DFT results

tetragonal PtNb₂ in I4/mcm was studied in r2SCAN, where its phonon resistivity ρph perpendicular to c at T = 300 K equals 58.70 μΩ·cm, its e-ph resistivity at 300 K (I ∥ c) equals 46.82 μΩ·cm, its electron-phonon interaction constant lambda equals 0.572 and its electronic mean free path ℓ at 300 K equals 2.780 nm.
monoclinic BiBa₆Sb₂Br₃ in C2/m was studied in r2SCAN+SOC, where its computed energy band gap equals 0.90 eV.
Within WC, cubic InZn₂Ca in Fm-3m is found to have an E_form of -0.24 eV atom⁻¹.
Within PBEsol, trigonal Ag₂SrBaAs₂ in P-3m1 (remark: without LO-TO splitting) is found to have a top zone-centre optical mode of 175 cm⁻¹.
Within r2SCAN, orthorhombic Al₃Ni₅ in Cmmm ((100) plane strained biaxially by -1%) (remark: without LO-TO splitting) is found to have a top zone-centre optical mode of 411 cm⁻¹.
Within PET-OMat-S (machine-learned potential), HfPt6Si4 in P-6m2 is found to have an isotropic shear modulus μ (Hill approximation) of 43.81 GPa, a Young's modulus (Voigt–Reuss–Hill average) of 122.0 GPa, an elastic tensor component C11 of 244.8 GPa, an elastic tensor component C12 of 166.4 GPa, an elastic tensor component C13 of 149.8 GPa and an elastic tensor component C33 of 270.7 GPa.
orthorhombic CdCs₂S₂ in Ibam ((010) plane strained biaxially by -1.6%) was studied in MS1, where its volume equals 35.4 Å3/atom.
tetragonal GaPtZr₄ in I422 was studied in PET-OMat-S (machine-learned potential) (remark: without LO-TO splitting), where its top zone-centre optical mode equals 228 cm⁻¹.